Simulation summary

* As DB with one Al, one Ga and one In back bond near the Al2O3/As-terminated In0.5Ga0.5As(001) interface, 1.1 Å into the In0.5Ga0.5As from interface 1, the upper As-terminated (001) face of In0.5Ga0.5As against Al2O3, total charge 0, reaction: among the atoms of As-H + HF, a step that breaks As-H, Al-O and F-H and forms As-As, O-Al, O-Al, Al-O, Al-O and H-H: r2SCAN+rVV10 + transition-state theory with a kT/h prefactor (remark: one path at one site in one model; a more direct path may be much lower; an end point may not be fully relaxed; may include a change elsewhere in the stack; not checked against measurements) log10 of the zero-point-corrected reverse rate per second (at 125 °C) -5.8, log10 of the zero-point-corrected reverse rate per second (at 400 °C) 2.1